Simulation summary

| Formula | Space group | Case | Method | Result |
|---|---|---|---|---|
| zinc-blende MnN | F-43m | (110) surface | r2SCAN | surface energy 1.40 J m⁻² |
| SeS2 | C2 | - | r²SCAN+rVV10 | elastic shear modulus 9 GPa; Young's modulus 23 GPa |
| V5Ni2Ru | P4/mmm | - | r2SCAN | ρ_calc 7.70 g/cc; decomposition energy (negative if stable) 98 meV/atom; E_coh 5.04 eV/atom; density of states at the Fermi energy 0.83 per eV per atom |
| Ti3Mo2GeC4(10-12) | P63/mmc | - | r2SCAN | work function 3.98 eV |
| yttrium borate (YBO3) | R-3c | - | r2SCAN | calculated Eg 5.80 eV |
| Pt2Si | P-62m | - | r2SCAN | net magnetization 0.00 μ_B/atom |
| CsCl-type IrGa | - | - | derived from r²SCAN, and from the RPA on the lowest face (on RPBE's orbitals, with r²SCAN's relaxation) | shear modulus–atomic spacing product normalised to the RPA surface energy γ_RPA 11.1 |
| LuTa5C6 | C2/m | (10-1) surface | r2SCAN | surface energy 1.66 J m⁻² |